Simulation summary

compound	space group	case	measured	method	remark	EA [eV]
InGaAlN3	P3m1	(11-20) surface, 9.9 Å film	-	PBE0@PBE	-	3.9
orthorhombic Ca3In2As4	Pnnm	(001) surface, 8.7 Å film	-	PBEsol	-	3.7
trigonal Al6As5P	P31m	(10-10) surface, 12.0 Å film	-	AM05	-	3.8
orthorhombic ordered Mg0.2Cd0.2Zn0.6Se	Imm2	(100) surface, 8.2 Å film	-	BLYP	-	3.4
MgO (magnesium monoxide)	-	(110) thin film, about 12 Å thick, with Zn for the outermost Mg	-	PBEsol	-	4.5
trigonal Li3LaCSe	P3m1	(11-20) surface, 10.1 Å film	-	PBE	-	1.9
rhombohedral Ca2NBr (calcium nitride bromide)	R-3m	(11-20) surface, 5.5 Å film	-	PBEsol	-	2.3
Al2InGaTeSe3	Cm	sheet, 4 layers	-	LDA	doubtful	4.9
rhombohedral BiSbSe3	R3m	2D sheet, 2 layers	-	PBE+D3(BJ)	doubtful	5.1
YTaO4	I-4m2	(100) surface, 6.0 Å film	-	PBE	-	3.9
Mo3SSe5	Cm	sheet, 1 layer	-	PBE+D3(BJ)	doubtful	3.7
rhombohedral ordered Mg0.2Cd0.8Se	R3m	(11-20) surface, 4.4 Å film	-	PBEsol+D3	-	3.6
AgAlSSe	Cc	(010) surface, 4.2 Å film	-	PBE+D3(BJ)	-	3.5
Rb2SnF6	P-3m1	(10-10) surface, 16.1 Å film	-	PBE	-	2.1
β-gallium monosulfide	P63/mmc	2D sheet, 2 layers	-	r2SCAN+D3(BJ)	-	3.9
o-hafnium(IV) oxide	Pca21	(010) surface, 10.0 Å film	HfO2 (phase not stated): electron affinity 2.7 eV	HSE06@PBE	-	2.9